First-principles data

HfO2 (amorphous, 6.7 surface F per nm²), tricarbonyl(trimethylenemethane)ruthenium adsorbed on a full inhibitor layer of aniline (bound by aniline → aniline*; 3.3 per nm²), less one molecule per cell,, A = 1.19 nm², P = 10 Pa by transition-state theory on rev-vdW-DF2//r²SCAN+rVV10 (remark: not checked against measurements; one patch of a glass that a learned potential made; the slab has a lower form; with estimated vibrations) -> log10 of the equilibrium fractional coverage by the intact molecule, ignoring reactions (250 °C) -8.3